DFT results

ωB97M-V/SMD//B3LYP-D4 with no outer waters predicts that [In(C6H4O2)2(H2O)2]⁻ in aqueous solution (octahedral, singlet, ligand bound by 4 phenolic O; ligand, in any protonation state: catecholate) has a Wiberg bond order from In to the ligand's phenolic O of 0.43 and an In–OH₂ bond order (Wiberg) of 0.22.